Computed values

Q: What does PBEsol give for Ir_3 on NH-terminated TiN(111), NH filling every site of the next N layer (lowest-lying isomer found, unreacted with the support) (remark: the same calculation in r2SCAN+rVV10 missed its lab check; rests on an intact structure that is metastable against reacting with the surface; an idealized termination)?
A: The average adatom–adatom binding energy per atom of the cluster, isolated-adatom reference (positive = attractive) is 0.37 eV, the binding energy of one atom to the rest of the adsorbed cluster, relative to an isolated adatom (positive if bound) is 1.13 eV, the formation energy per atom relative to the bulk metal is 3.58 eV and the mean adsorption energy per atom relative to free atoms (positive = exothermic) is 4.80 eV.